{"compound": "BeCdZn2S4", "space_group": "Cm", "method": "DFT (LDA)", "calculated max. energy gap near E_F [eV]": 1.803, "calculated HOMO-LUMO gap [eV]": 1.803}
{"compound": "TiMnCoSn", "space_group": "F-43m", "method": "PBEsol+DMFT", "max. long-lived d moment (PM state) [μB]": 0.355, "largest instantaneous d-shell magnetic moment [μB]": 1.887}
{"compound": "Sn2Ni4Sr", "system": "film, in (101) orientation,, thickness ≈ 8 Å", "method": "DFT-PBEsol", "a [Å]": 7.772, "b [Å]": 10.94, "average nearest-neighbor distance [Å]": 2.508, "thickness t measured between outermost atomic centres [Å]": 7.261}
{"compound": "rhombohedral La2CaP", "space_group": "R-3m", "system": "(11-20) slab, 8.0-Å-thick slab", "method": "vdW-DF-C09", "D(E) averaged from about 0.2 eV below to about 0.2 eV above E_F [states/eV per atom]": 1.294}